DFT results

formula & symmetry & method & result \\
\hline
Ag$_{3}$FrS$_{2}$ & No. 164 & r2SCAN+SOC & valence-band spin splitting 0.00 meV; k-linear spin-splitting coefficient of the valence band 0.00 eV Å; spin-splitting energy ΔE (CB) 0.00 meV; spin-splitting parameter α of the conduction band 0.00 eV Å \\
AgBi$_{2}$ClSe$_{3}$ & No. 11 & r2SCAN+SOC & valence-band spin splitting 0.00 meV; k-linear spin-splitting coefficient of the valence band 0.00 eV Å; spin-splitting energy ΔE (CB) 0.00 meV; spin-splitting parameter α of the conduction band 0.00 eV Å \\
FrLuPo2 & R-3m & r2SCAN+SOC & valence-band spin splitting 0.00 meV; k-linear spin-splitting coefficient of the valence band 0.00 eV Å; spin-splitting energy ΔE (CB) 0.00 meV; spin-splitting parameter α of the conduction band 0.00 eV Å \\
C$_{10}$H$_{10}$Br$_{4}$ & No. 14 & r2SCAN+SOC & valence-band spin splitting 0.00 meV; k-linear spin-splitting coefficient of the valence band 0.00 eV Å; spin-splitting energy ΔE (CB) 0.00 meV; spin-splitting parameter α of the conduction band 0.00 eV Å \\
C6H10O3 & P-1 & r2SCAN+SOC & valence-band spin splitting 0.00 meV; k-linear spin-splitting coefficient of the valence band 0.00 eV Å; spin-splitting energy ΔE (CB) 0.00 meV; spin-splitting parameter α of the conduction band 0.00 eV Å \\
Br$_{7}$Cs$_{2}$InSn$_{2}$ & No. 139 & r2SCAN+SOC & valence-band spin splitting 0.00 meV; k-linear spin-splitting coefficient of the valence band 0.00 eV Å; spin-splitting energy ΔE (CB) 0.00 meV; spin-splitting parameter α of the conduction band 0.00 eV Å \\
In2PaNbO8 & Cmmm & r2SCAN+SOC & valence-band spin splitting 0.00 meV; k-linear spin-splitting coefficient of the valence band 0.00 eV Å; spin-splitting energy ΔE (CB) 0.00 meV; spin-splitting parameter α of the conduction band 0.00 eV Å \\
Sr2AgSbO6 & P21/c & r2SCAN+SOC & valence-band spin splitting 0.00 meV; k-linear spin-splitting coefficient of the valence band 0.00 eV Å; spin-splitting energy ΔE (CB) 0.00 meV; spin-splitting parameter α of the conduction band 0.00 eV Å \\
B$_{6}$Ba$_{7}$GeO$_{18}$ & No. 148 & r2SCAN+SOC & valence-band spin splitting 0.00 meV; k-linear spin-splitting coefficient of the valence band 0.00 eV Å; spin-splitting energy ΔE (CB) 0.00 meV; spin-splitting parameter α of the conduction band 0.00 eV Å \\
Au$_{4}$Cs$_{5}$I & No. 123 & r2SCAN+SOC & valence-band spin splitting 0.00 meV; k-linear spin-splitting coefficient of the valence band 0.00 eV Å; spin-splitting energy ΔE (CB) 0.00 meV; spin-splitting parameter α of the conduction band 0.00 eV Å \\
Cl$_{5}$Ge$_{2}$Rb & No. 63 & r2SCAN+SOC & valence-band spin splitting 0.00 meV; k-linear spin-splitting coefficient of the valence band 0.00 eV Å; spin-splitting energy ΔE (CB) 0.00 meV; spin-splitting parameter α of the conduction band 0.00 eV Å \\
BaCeF$_{8}$Na$_{2}$ & No. 119 & r2SCAN+SOC & valence-band spin splitting 0.00 meV; spin-splitting energy ΔE (CB) 0.00 meV \\